Simulation summary

Q: What does r2SCAN give for NbAl3 (I4/mmm) (D022 structure, in shear on (110) along [1-10], other stresses relaxed)?
A: The small-strain shear modulus is 83 GPa.

Task: estimate the r2SCAN+rVV10 result for the reaction Sc(THF)* + 3 F* → Sc vacancy + ScF3(THF)(g) at a top Sc atom (originally bonded to 5 F) on ScF3(100) at its fivefold site (1.62 nm² cell) (remark: not checked against measurements; includes a rearrangement of the surface; the vacancy's form may be peculiar to r2SCAN+rVV10).
Answer: etch product desorption energy 5.73 eV